Calculated properties

1. Mo3Pt2N (P4132): r²SCAN L* value 84, a* value -2, CIELAB b* (+ yellow, − blue) 1, C* (CIELAB color) 2
2. Ge2AsS2 (C2/m): r²SCAN+rVV10 real part ε_1 of the complex permittivity for 633 nm light 9.5, imaginary part of the dielectric constant at a wavelength of 633 nm 8.8
3. SrAl2SnS6 (C2/c, No. 15): r²SCAN+rVV10 Al–S nearest-neighbor distance 2.21 angstrom, Sn–S nearest-neighbor distance 2.51 angstrom, Sr–S nearest-neighbor distance 3.02 angstrom
4. GeO2 (I-42d): r²SCAN number of electrons in occupied 4s states per Ge atom 0.5, occupied Ge 4s band center relative to the valence band maximum -6.94 eV, number of electrons in occupied 4p states per Ge atom 0.9, occupied Ge 4p band center relative to the valence band maximum -3.47 eV, number of electrons in occupied 2p states per O atom 5.0, occupied O 2p band center relative to the valence band maximum -1.67 eV
5. NaWF5 (C2/c, No. 15): r²SCAN+U shifted to the HSE06 gap calculated energy difference ΔE (absorption onset minus band gap) 1.04 eV, direct optical absorption onset E_onset at 10 μm⁻¹ 4.29 eV, direct contribution to the absorption coefficient at 589 nm 0.00 per μm, ideal PCE at 0.5 μm absorber thickness (direct transitions only) 0.5 %
6. Sr2PtAg3Sn4 (P-4m2, No. 115): r²SCAN number of electrons in occupied 5p states per Sn atom 3.2, centroid of the occupied Sn 5p PDOS (E_F = 0) -2.73 eV
7. FeCoAl2 (Pmma, No. 51): r²SCAN formation energy per atom -0.3 eV atom⁻¹
8. HgAsS2 (C2, No. 5): r²SCAN+rVV10 electric field gradient V_zz at As -18.2 ×10²¹ V/m², EFG asymmetry parameter η at the As site 0.56, unsigned quadrupole coupling constant (QCC) of As 137 MHz, position of the highest-frequency peak in the arsenic NQR spectrum 71.9 MHz
9. MgPdPtGa (F-43m, No. 216): r²SCAN density ρ 11 g/cm³
10. Pd2PtSn4 (C2/m, No. 12): r²SCAN shear modulus of elasticity 30.8 GPa, E 83.5 GPa, Poisson's ratio 0.35, density ρ 9.84 g/cm³, bulk modulus (K) 91.5 GPa, universal elastic anisotropy index 3.7
11. V2Fe3Pt3 (Pmmm): r²SCAN shear modulus of elasticity 103 GPa, E 262 GPa, Poisson's ratio 0.27, density ρ 13 g/cm³, bulk modulus (K) 189 GPa, universal elastic anisotropy index 0.84
12. Mg30CoFeO32 (P4/mmm, No. 123): r²SCAN+U bandgap pressure coefficient α_P -7.0 meV/GPa, calculated volume deformation potential of the band gap a_V 1.18 eV, d(log moment)/d(log volume) 0.00, bulk modulus (K) 168 GPa
13. CsYSe3O8 (P-1): r²SCAN Se–O nearest-neighbor distance 1.67 angstrom, Y–O nearest-neighbor distance 2.22 angstrom, Cs–O nearest-neighbor distance 3.08 angstrom
14. La3Ga3Ge (Imm2, No. 44): r²SCAN (remark: metallic, and in good metals electrons carry most of the heat) B/G ratio 1.43, longitudinal sound velocity 4.25 km/s, S-wave velocity V_S 2.56 km/s, Debye velocity 2.83 km/s, Debye temperature θ_D 284 K, κ_min 0.59 W/(m·K)
15. CaBi2MnO6 (R3): r²SCAN+U Mn–O nearest-neighbor distance 1.91 angstrom, Ca–O nearest-neighbor distance 2.21 angstrom, Bi–O nearest-neighbor distance 2.30 angstrom
16. LiCdNp2O8 (Cmm2, No. 35): r²SCAN+U average Bader volume per Li atom 3.5 Å^3, average Bader volume per Cd atom 13.9 Å^3, average Bader volume per Np atom 14.1 Å^3, average Bader volume per O atom 14.2 Å^3
17. Pd12Cu3Au (P4/mmm, No. 123): r²SCAN real part ε_1 of the complex permittivity for 633 nm light -13, imaginary part of the dielectric constant at a wavelength of 633 nm 18
18. (H3O)SO3F (Pnma, No. 62): r²SCAN+rVV10 volume 10 A^3/atom
19. CaRh2Zn2 (P4/mbm, No. 127): r²SCAN volume 16 A^3/atom
20. Li4MnV3O8 (C2/m): r²SCAN+U average Bader volume per Li atom 2.9 Å^3, average Bader volume per Mn atom 7.6 Å^3, average Bader volume per V atom 7.7 Å^3, average Bader volume per O atom 12.7 Å^3
21. Hf2Co2Ir (P4/mbm, No. 127): r²SCAN intraband plasma frequency 3.35 eV, r.m.s. Fermi speed 3.01 ×10⁵ m/s, ρ_0λ product 14.6 ×10⁻¹⁶ Ω m², smallest intraband plasma frequency 2.84 eV, maximum plasma energy ħω_p 4.18 eV, ρ_0λ along the best axis 11.1 ×10⁻¹⁶ Ω m²
22. C18H12Br2S4 (P21/c, No. 14): r²SCAN+rVV10 C–H nearest-neighbor distance 1.08 angstrom, shortest C–C distance 1.36 angstrom, C–S nearest-neighbor distance 1.71 angstrom, C–Br nearest-neighbor distance 1.87 angstrom
23. GaNbF6 (P312, No. 149): HSE06 calculated minimum direct band gap 4.43 eV, calculated E_gap with SO coupling 4.25 eV
24. Ca2Ni3AlAs4 (P-4m2, No. 115): r²SCAN intraband plasma frequency 3.30 eV, r.m.s. Fermi speed 3.85 ×10⁵ m/s, ρ_0λ product 19.6 ×10⁻¹⁶ Ω m², smallest intraband plasma frequency 2.07 eV, maximum plasma energy ħω_p 3.77 eV, ρ_0λ along the best axis 15.9 ×10⁻¹⁶ Ω m²